{"formula": "IrSF", "case": "Pb substituting for Ir in a sheet, 1 in 12", "xc": "HSE12s", "calculated widest gap near the Fermi level [eV]": 1.760, "net spin moment of the cell [μB]": 1, "largest spin moment on one atom [μB]": 0.286}
{"formula": "AlGaPAs", "sg": "Pmm2", "case": "neutral Al antisite on the P site (Al(P)), 32-atom cell", "xc": "HSE", "calculated widest gap near the Fermi level [eV]": 0.605, "calculated gap between filled and empty levels [eV]": 0.000}
{"formula": "Mo₂TiS₅Se", "case": "I-on-S substitution (I(S)) (site 1 of 5) in a sheet, 1 in 15", "xc": "r²SCAN", "calculated widest gap near the Fermi level [eV]": 0.707, "calculated gap between filled and empty levels [eV]": 0.000}
{"formula": "AuI (gold(I) iodide)", "sg": "C2/m", "case": "neutral Au vacancy defect (Vac(Au)) (site 1 of 2), 32-atom cell", "xc": "HSE06+D3(BJ)", "calculated widest gap near the Fermi level [eV]": 2.102, "calculated gap between filled and empty levels [eV]": 0.000}
{"formula": "Zr3Se4Te2", "case": "sheet", "xc": "HSE", "calculated widest gap near the Fermi level [eV]": 0.503, "calculated gap between filled and empty levels [eV]": 0.503}
{"formula": "potassium scandium chloride (K₃ScCl₆)", "sg": "R3̄", "case": "Ti-on-Sc substitution (Ti(Sc)), 1 in 4", "xc": "DFT-LDA", "remark": "doubtful", "calculated widest gap near the Fermi level [eV]": 2.953}
{"formula": "ScInN2", "sg": "Pmmm", "case": "neutral In vacancy (site 1 of 2), 24-atom cell", "xc": "HSE", "remark": "doubtful: the moment doesn't fit the electron count, so bands are partly filled on this k-mesh", "calculated widest gap near the Fermi level [eV]": 1.310, "calculated gap between filled and empty levels [eV]": 0.000, "net spin moment of the cell [μB]": 2.5, "largest spin moment on one atom [μB]": 0.528}
{"formula": "akimotoite (MgSiO3)", "sg": "R-3", "case": "Re substituting for Si, 1 in 8", "xc": "HSE", "calculated widest gap near the Fermi level [eV]": 3.434, "calculated gap between filled and empty levels [eV]": 3.434, "net spin moment of the cell [μB]": 3, "expt.": "undoped MgSiO3 (enstatite, Pbca): band gap = 8.8 eV (300 K, normal-incidence specular reflectance)"}
{"formula": "magnesium mercury zinc telluride (MgHgZn₄Te₆)", "sg": "Cm", "xc": "DFT-LDA", "calculated widest gap near the Fermi level [eV]": 0.615, "calculated gap between filled and empty levels [eV]": 0.615}
{"formula": "tetragonal silver indium selenide", "case": "Si-on-In substitution (Si(In)), 1 in 10", "xc": "HSE", "calculated widest gap near the Fermi level [eV]": 0.945, "calculated gap between filled and empty levels [eV]": 0.000, "expt.": "undoped AgInSe2 (chalcopyrite, I-42d): band gap = 1.2 eV (298 K)"}
{"formula": "KNaSn2Cl6", "sg": "R3", "case": "neutral Na-on-Sn antisite (3-fold site), 30-atom cell", "xc": "DFT-LDA", "remark": "doubtful: the moment doesn't fit the electron count, so bands are partly filled on this k-mesh", "calculated widest gap near the Fermi level [eV]": 2.111, "calculated gap between filled and empty levels [eV]": 0.000}
{"formula": "KLa2TaO6", "sg": "C2/m", "case": "Cl substituting for O (site 1 of 4), 1 in 24", "xc": "MS0", "calculated widest gap near the Fermi level [eV]": 3.249, "calculated gap between filled and empty levels [eV]": 0.904}